Computed values

1. TiS2(0001)/MgF2(110) heterostructure: r2SCAN+rVV10 with HSE06 band edges valence offset (film less substrate) 5.11 eV, conduction offset (film less substrate) -3.91 eV
2. ScAl3N4(010) [wurtzite (11-20)] with a Ti3Se4(10-10) overlayer: r2SCAN+rVV10 (remark: this method failed a lab check: work of separation) work of separation 1.30 J/m²